DFT results

compound	symmetry	case	theory	remark	result	experiment
α-Bi$_2$O$_2$(SeO$_3$)	Aem2	-	RPBE	it relaxed far from the starting structure	high-frequency dielectric constant 4.38	-
fcc metallic lead	-	-	r2SCAN+D4	-	compressional wave velocity v$_p$ 2.34 km s⁻¹; transverse sound velocity v$_t$ 1.01 km s⁻¹; θ$_{Debye}$ 106 K	longitudinal speed of sound = 1960 m/s (bulk material), transverse speed of sound = 0.7 km/s (isotropic), Debye temperature = 88 K (approximate value)
K$_4$Nb$_2$S$_{11}$	Pca2$_1$	structure relaxed with r2SCAN+rVV10	r2SCANh	-	calculated energy band gap 2.24 eV	-
Pd$_2$MnSn	Fm$\bar{3}$m	-	LAK	-	a-axis length 6.532 Å	a = 6.38 Å (L21, 298 K)